First-principles data

Within r2SCAN+rVV10, a surface Cl atom (bonded to Si, and to Al of the adsorbate; 0.2 Å below the adsorbate-free surface's top heavy atom) beside intact adsorbed AlHMe2 on Si(100)-(2×1) with the dangling bond of every dimer atom saturated by one Cl (0.85 nm⁻² coverage) (remark: at best metastable, as a reacted form is lower) is found to have a bond length Cl-Si of 2.13 Å and a bond length Cl-Al (to the adsorbate) of 2.53 Å.
A Cl atom (bonded to Si, and to Ge of the surface) of intact adsorbed Si2Cl6 on Ge(100)-p(2×2) (clean, buckled dimers) (0.78 nm⁻² coverage) was studied in r2SCAN+rVV10 (remark: at best metastable, as a reacted form is lower), where its bond length Cl-Si equals 2.21 Å, its bond length Cl-Ge (to the surface) equals 2.50 Å and its height above the adsorbate-free surface's top heavy atom equals 1.7 Å.
Within r2SCAN+rVV10, a Cl atom (in ClH2Si; bonded to Si) of reacted SiH2Cl2 (split into ClH2Si (on Ge) and Cl (on Si)) on bare Si0.5Ge0.5(100), with buckled dimers (p(2×2)) (coverage 0.82 per nm²) (remark: one random arrangement of the alloy; other products may be lower) is found to have a bond length Cl-Si of 2.08 Å and a height above the adsorbate-free surface's top heavy atom of 1.5 Å.